Calculated properties

formula  case  theory  remark  E_bind (E_F at Ge VBM, relative to interstitial H at 6.8 Å depth in Ge, positive = bound) [eV]  binding energy with respect to the hydrogen interstitial 6.8 Å deep in the germanium (positive when bound) for a Fermi level in the middle of the germanium band gap [eV]  E_b (relative to H_i at 6.8 Å depth in Ge, E_F = E_C of Ge, positive if bound) [eV]
a Ge dangling bond (backed by two Ge and one O) with added H near the interface of Al2O3 on Ge(001)  0.8 Å into the Ge from interface 1, the upper (001) face of Ge against Al2O3  HSE06  one site in one model; a lower structure may be missing; not checked against measurements  2.07  2.17  1.54